Computed values

cubic gallium arsenide, (H_i–V_As) defect complex, charge +1, spin 1/2, about Cs symmetry, nucleus: As with 4 Ga at 2.45 Å, 6.22 Å from the atom with the most spin by PBEsol on HSE06 geometries (remark: this charge is never the stable one; rough, as it's sensitive to the k-mesh) -> quadrupole coupling eQVzz/h of ⁷⁵As 10.2 MHz